Computed values

Task: estimate the HSE06 result for a •N≡Ga3 dangling bond with an added F, near the interface of Si$_3$N$_4$ on polar-face Al$_{0.25}$Ga$_{0.75}$N (1.0 Å inside Al$_{0.25}$Ga$_{0.75}$N from interface 2, Si$_3$N$_4$/Al$_{0.25}$Ga$_{0.75}$N on the (000-1) N face) (remark: one site in one model; a lower structure may be missing; the passivant doesn't stay bonded at the defect; the defect moves or rebonds away from this site; its depth differs with its charge; this method missed its lab check).
Answer: transition level above valence band of Al0.25Ga0.75N (-1/-2) 2.05 eV